First-principles data

Formula	Symmetry	Case	Method	Remark	Lattice thermal conductivity at 300 K with defect scattering from force-constant changes only [W m⁻¹ K⁻¹]
4H-SiC	P6_3mc, No. 186	In on the Si site, 4H structure, h site of the Si sublattice, defect charge -1, 1 × 10^20 defects per cm³, scattering by free carriers omitted, mean over directions	PBEsol (partly with r2SCAN force constants) + T-matrix and Boltzmann transport	the same calculation in r2SCAN missed its lab check on dopants that give free carriers; the defect's scattering is probably a little low; from a small supercell, whose images affect the defect strongly	316